DFT results

1. Bi2CdS4 (C2/m): r2SCAN+rVV10 density ρ 6.41 g/cm3, energy relative to the most stable decomposition products -2 meV per atom, cohesive energy 3.23 eV atom⁻¹
2. LiBF4 (I41/amd): r²SCAN density ρ 2.73 g/cm3; vs observed: LiBF4 (orthorhombic): density 1.967 g/cm³
3. ThRu2 (Fd-3m): DFT-LDA density ρ 13.56 g/cm3, electronic density of states at the Fermi level N(EF) 1.33 per eV per atom
4. Pt2AuCd3 (P4/mmm): r²SCAN density ρ 14.54 g/cm3, cohesive energy 3.33 eV atom⁻¹, electronic density of states at the Fermi level N(EF) 0.26 per eV per atom
5. KLiWCl6 (Pmmm): r2SCAN+U density ρ 2.92 g/cm3, energy relative to the most stable decomposition products 137 meV per atom
6. Li3Mo4O8 (C2): r2SCAN+U density ρ 5.33 g/cm3
7. Co8H3 (Pbam): r²SCAN density ρ 8.67 g/cm3, energy relative to the most stable decomposition products 58 meV per atom, cohesive energy 4.02 eV atom⁻¹, electronic density of states at the Fermi level N(EF) 0.54 per eV per atom
8. U5O13 (Pbcm): r2SCAN+U density ρ 8.29 g/cm3, energy relative to the most stable decomposition products -6 meV per atom; vs observed: U5O13 (orthorhombic): density 8.38 g/cm³
9. MnCrNbO6 (P312): r2SCAN+rVV10 density ρ 5.53 g/cm3, energy relative to the most stable decomposition products 118 meV per atom, cohesive energy 5.87 eV atom⁻¹
10. CrAsTe3 (R-3m): r2SCAN+rVV10 density ρ 6.26 g/cm3, cohesive energy 3.06 eV atom⁻¹
11. Hf3Te2 (I4/mmm): r2SCAN+rVV10 density ρ 10.60 g/cm3, energy relative to the most stable decomposition products -30 meV per atom, cohesive energy 5.72 eV atom⁻¹, electronic density of states at the Fermi level N(EF) 0.38 per eV per atom
12. ZnAl2Se4 (I-42m): r²SCAN density ρ 4.30 g/cm3, cohesive energy 3.66 eV atom⁻¹; vs observed: ZnAl2Se4 (chalcopyrite type, I-4): density 4.37 g/cm³
13. Na2Cu2TiSe4 (Pm): GGA-PBE density ρ 4.20 g/cm3, energy relative to the most stable decomposition products -27 meV per atom, cohesive energy 3.64 eV atom⁻¹
14. Cs2NaBiI6 (I4/m): r²SCAN density ρ 4.48 g/cm3, energy relative to the most stable decomposition products 13 meV per atom, cohesive energy 2.47 eV atom⁻¹
15. NaUF6 (Fm-3m): r²SCAN density ρ 3.77 g/cm3, energy relative to the most stable decomposition products -48 meV per atom, cohesive energy 5.14 eV atom⁻¹
16. Ge3B4O8S4 (P1): GGA-PBE density ρ 1.64 g/cm3, cohesive energy 5.46 eV atom⁻¹
17. LaAuGa (P-62m), spin-restricted: r²SCAN density ρ 9.67 g/cm3, cohesive energy 4.21 eV atom⁻¹, electronic density of states at the Fermi level N(EF) 0.41 per eV per atom
18. Li3NbSe4 (P-43m): GGA-PBE density ρ 2.85 g/cm3, energy relative to the most stable decomposition products 12 meV per atom, cohesive energy 3.82 eV atom⁻¹
19. Ni2O3(ClO4) (P-3): r²SCAN density ρ 3.21 g/cm3, energy relative to the most stable decomposition products 115 meV per atom, cohesive energy 3.52 eV atom⁻¹
20. Mg2HgTl (P63/mmc): r²SCAN density ρ 8.13 g/cm3, energy relative to the most stable decomposition products 62 meV per atom, cohesive energy 1.60 eV atom⁻¹, electronic density of states at the Fermi level N(EF) 0.34 per eV per atom
21. MgCN2 (R-3m): r²SCAN density ρ 2.47 g/cm3, energy relative to the most stable decomposition products -317 meV per atom, cohesive energy 5.48 eV atom⁻¹
22. Fe8Co2Be5Si5 (I4/m), spin-restricted: r²SCAN density ρ 6.58 g/cm3, cohesive energy 4.67 eV atom⁻¹, electronic density of states at the Fermi level N(EF) 0.921 per eV per atom
23. Rb3Cr4O12 (R3): r2SCAN+rVV10 density ρ 3.62 g/cm3, energy relative to the most stable decomposition products 67 meV per atom, cohesive energy 4.78 eV atom⁻¹
24. SrAgO2 (P4/mmm): r²SCAN density ρ 6.37 g/cm3, energy relative to the most stable decomposition products -6 meV per atom, electronic density of states at the Fermi level N(EF) 0.15 per eV per atom